Simulation summary

With r²SCAN+rVV10, we obtain for Sr2YAgSe4 (P2/m) an average phonon frequency of the Ag atoms of 36 cm^-1, an average phonon frequency of the Sr atoms of 120 cm^-1, an average phonon frequency of the Y atoms of 132 cm^-1 and an average phonon frequency of the Se atoms of 127 cm^-1.

With r²SCAN, we obtain for hexagonal MgNH (P6/m) an average phonon frequency of the Mg atoms of 318 cm^-1, an average phonon frequency of the N atoms of 490 cm^-1 and an average phonon frequency of the H atoms of 1475 cm^-1.

With r²SCAN, we obtain for orthorhombic MgB4 (Pnma) an average phonon frequency of the Mg atoms of 239 cm^-1 and an average phonon frequency of the B atoms of 682 cm^-1.

With r²SCAN, we obtain for orthorhombic SrAlO(BO3) (Pccn) an average phonon frequency of the Sr atoms of 129 cm^-1, an average phonon frequency of the Al atoms of 476 cm^-1, an average phonon frequency of the B atoms of 918 cm^-1 and an average phonon frequency of the O atoms of 492 cm^-1.

Calculations on Ni2GaSeS2 (P1) with r²SCAN yield an average phonon frequency of the Ni atoms of 161 cm^-1, an average phonon frequency of the Ga atoms of 173 cm^-1, an average phonon frequency of the Se atoms of 167 cm^-1 and an average phonon frequency of the S atoms of 283 cm^-1.

With r²SCAN, we obtain for monoclinic K2ZrGe2O7 (C2/c) an average phonon frequency of the K atoms of 124 cm^-1, an average phonon frequency of the Zr atoms of 226 cm^-1, an average phonon frequency of the Ge atoms of 304 cm^-1 and an average phonon frequency of the O atoms of 439 cm^-1.

Calculations on triclinic NiSbF5 (P-1) with r²SCAN+U yield an average phonon frequency of the Ni atoms of 230 cm^-1, an average phonon frequency of the Sb atoms of 149 cm^-1 and an average phonon frequency of the F atoms of 289 cm^-1.

With r²SCAN+rVV10, we obtain for monoclinic Ag2In2TeS3 (C2) an average phonon frequency of the Ag atoms of 69 cm^-1, an average phonon frequency of the In atoms of 121 cm^-1, an average phonon frequency of the Te atoms of 112 cm^-1 and an average phonon frequency of the S atoms of 245 cm^-1.

Calculations on monoclinic Cd2Sn2Sb3As (C2) with r²SCAN+rVV10 yield an average phonon frequency of the Cd atoms of 96 cm^-1, an average phonon frequency of the Sn atoms of 126 cm^-1, an average phonon frequency of the Sb atoms of 119 cm^-1 and an average phonon frequency of the As atoms of 162 cm^-1.

Calculations on orthorhombic RbAsO2 (Pbcm) with r²SCAN yield an average phonon frequency of the Rb atoms of 87 cm^-1, an average phonon frequency of the As atoms of 221 cm^-1 and an average phonon frequency of the O atoms of 395 cm^-1.

With r²SCAN, we obtain for tetragonal Cu2MnGaS4 (I-42m) an average phonon frequency of the Cu atoms of 130 cm^-1, an average phonon frequency of the Mn atoms of 174 cm^-1, an average phonon frequency of the Ga atoms of 174 cm^-1 and an average phonon frequency of the S atoms of 267 cm^-1.

Calculations on triclinic Al11O15N (P1) with r²SCAN yield an average phonon frequency of the Al atoms of 443 cm^-1, an average phonon frequency of the O atoms of 528 cm^-1 and an average phonon frequency of the N atoms of 695 cm^-1.